Relaxed structures from a DFT study of one impact of a neutral 25 eV Ne atom on Si(100)-(2×1), with one Cl on each dimer atom; incident along the normal, aimed at a point 0.1 Å from the highest Si atom, on a line that passes 0.75 Å from Cl 1.9 Å above the top and 0.10 Å from Si at the top

They can include metastable forms, forms that only their symmetry keeps from distorting, and reference structures, such as a clean host or a free molecule. Many lattices were held, and may come from another functional. Learned potentials proposed many of the starting structures, and made any amorphous part.

A slab after an impact (16 Cl, 32 H and 144 Si atoms), relaxed in r2SCAN with the first 64 atoms held:
192
Lattice="10.8715 10.8715 0 -10.8715 10.8715 0 0 0 27.6" pbc="T T F"
H 0.805 0.805 2.004
H 1.913 1.913 2.004
H -1.914 3.522 2
H 3.523 3.523 2.004
H -0.804 4.632 2
H 4.63 4.63 2.004
H -4.63 6.241 2.004
H 0.804 6.24 2
H 6.241 6.241 2.004
H -3.523 7.348 2.004
H 1.914 7.35 2
H 7.348 7.348 2.004
H -7.35 8.958 2
H -1.913 8.959 2.004
H 3.522 8.958 2
H 8.959 8.959 2.004
H -6.24 10.068 2
H -0.805 10.066 2.004
H 4.632 10.068 2
H 10.066 10.066 2.004
H -4.632 11.675 2
H 0.805 11.677 2.004
H 6.24 11.675 2
H -3.522 12.786 2
H 1.913 12.784 2.004
H 7.35 12.786 2
H -1.914 14.393 2
H 3.523 14.395 2.004
H -0.804 15.503 2
H 4.63 15.502 2.004
H 0.804 17.111 2
H 1.914 18.221 2
Si 0 0 2.927
Si -2.718 2.718 2.927
Si 2.718 2.718 2.927
Si -5.436 5.436 2.927
Si 0 5.436 2.927
Si 5.436 5.436 2.927
Si -8.154 8.154 2.927
Si -2.718 8.154 2.927
Si 2.718 8.154 2.927
Si 8.154 8.154 2.927
Si -5.436 10.872 2.927
Si 0 10.872 2.927
Si 5.436 10.872 2.927
Si -2.718 13.589 2.927
Si 2.718 13.589 2.927
Si 0 16.307 2.927
Si -1.359 1.359 4.286
Si -4.077 4.077 4.286
Si 1.359 4.077 4.286
Si -6.795 6.795 4.286
Si -1.359 6.795 4.286
Si 4.077 6.795 4.286
Si -9.513 9.513 4.286
Si -4.077 9.513 4.286
Si 1.359 9.513 4.286
Si 6.795 9.513 4.286
Si -6.795 12.231 4.286
Si -1.359 12.231 4.286
Si 4.077 12.231 4.286
Si -4.077 14.948 4.286
Si 1.359 14.948 4.286
Si -1.359 17.666 4.286
Si 0.007 2.716 5.637
Si -2.717 5.437 5.611
Si -5.436 8.157 5.644
Si 0.001 8.159 5.628
Si -8.146 10.872 5.618
Si 2.714 10.871 5.63
Si 8.15 10.873 5.635
Si -5.431 13.59 5.63
Si 5.427 13.592 5.619
Si -2.717 16.304 5.63
Si 2.712 16.308 5.65
Si 0 19.02 5.62
Si 2.723 5.437 5.656
Si 5.433 8.15 5.656
Si -2.718 10.875 5.657
Si -0.004 13.589 5.659
Si -1.376 4.084 6.961
Si -4.061 6.779 6.972
Si 1.35 6.817 6.994
Si -6.796 9.538 6.988
Si -1.338 9.509 7.002
Si 4.057 9.523 6.996
Si -9.482 12.225 6.975
Si 1.366 12.213 7.004
Si 6.775 12.244 6.968
Si -4.079 12.254 7.008
Si -6.764 14.944 6.998
Si 4.067 14.919 6.989
Si -1.378 14.958 7.01
Si -4.059 17.651 6.996
Si 1.325 17.662 6.995
Si -1.343 20.38 6.964
Si -0.023 5.441 8.307
Si -2.691 8.125 8.332
Si -10.85 10.865 8.306
Si 5.41 10.907 8.324
Si -8.111 13.564 8.336
Si 8.136 13.603 8.312
Si 5.47 16.261 8.302
Si -2.684 19.021 8.318
Si 2.677 19.063 8.303
Si 2.693 8.181 8.372
Si -5.443 10.904 8.364
Si 0.021 10.855 8.383
Si -2.738 13.613 8.389
Si 2.713 13.562 8.372
Si -5.4 16.285 8.372
Si -0.036 16.312 8.382
Si 4.061 17.648 9.516
Si -1.344 1.373 9.599
Si 1.364 4.077 9.587
Si 4.099 6.814 9.649
Si -4.059 9.502 9.638
Si 6.817 9.546 9.581
Si -1.368 6.757 9.732
Si -9.527 9.535 9.727
Si -1.34 12.249 9.692
Si 1.296 14.889 9.695
Si 6.8 14.921 9.736
Si 1.365 9.531 9.819
Si -6.781 12.241 9.796
Si 4.076 12.223 9.766
Si -4.053 14.963 9.827
Si -1.376 17.692 9.765
Si 0.015 2.73 10.918
Si 2.732 5.415 10.929
Si -5.475 8.113 10.86
Si 5.484 8.199 10.936
Si 8.173 10.888 10.912
Si 2.724 16.312 10.862
Si -2.686 10.87 11.007
Si -2.716 5.393 11.127
Si -0.011 8.093 11.128
Si -8.192 10.885 11.13
Si -0.046 13.553 11.141
Si 5.455 13.573 11.136
Si -0.005 19.064 11.12
Si 2.722 10.92 11.207
Si -5.455 13.631 11.222
Si -2.712 16.367 11.199
Si -4.244 6.741 12.308
Si -6.848 9.354 12.299
Si 4.034 15.027 12.322
Si 1.449 17.646 12.303
Si 1.293 1.435 12.412
Si -1.288 4.005 12.404
Si 1.385 6.689 12.408
Si 6.688 6.872 12.442
Si -1.605 9.296 12.382
Si 4.186 9.515 12.416
Si 9.458 9.593 12.396
Si -4.219 11.971 12.382
Si 6.877 12.166 12.398
Si 4.02 4.209 12.475
Si -1.328 14.979 12.506
Si 1.333 12.273 12.563
Si 3.439 7.457 13.15
Si 2.269 14.188 13.531
Si 0.58 15.903 13.521
Si -0.501 0.511 13.609
Si -2.208 2.218 13.607
Si 2.23 3.217 13.631
Si 0.499 4.904 13.634
Si -3.445 8.471 13.583
Si 7.68 8.651 13.609
Si -5.131 10.182 13.569
Si 6.003 10.378 13.639
Si 4.88 16.769 13.581
Si 3.188 18.479 13.577
Si 4.992 5.919 13.765
Cl -0.692 9.918 14.217
Cl -3.12 12.475 14.185
Si -1.659 14.23 14.739
Si 0.783 11.684 14.854
Cl 2.368 10.277 15.177
Cl -3.193 15.536 15.385
Cl -2.666 2.749 15.546
Cl -2.988 7.962 15.522
Cl -8.144 8.163 15.503
Cl -5.66 10.723 15.481
Cl 2.843 13.829 15.508
Cl 5.421 16.281 15.506
Cl 0.23 16.554 15.47
Cl -0.001 0.037 15.55
Cl 2.71 2.754 15.583
Cl 0.036 5.469 15.563
Cl 8.172 8.228 15.562
Cl 5.65 10.901 15.597
